At the PBEsol level, wurtzite AlN with 4.17% of the anions replaced by As (Al48N46As2 cell at its equilibrium lattice parameters) (remark: the same calculation in r2SCAN+rVV10 missed its lab check) shows an electromechanical coupling kt² of 6.3 %. According to r²SCAN, scandium-doped wurtzite GaN (16.7% of cation sites) ((0001) film, ε_xx = ε_yy = -2%, single SQS cell (Ga40Sc8N48)) (remark: not checked against measurements) has an electromechanical coupling kt² of 1.4 %.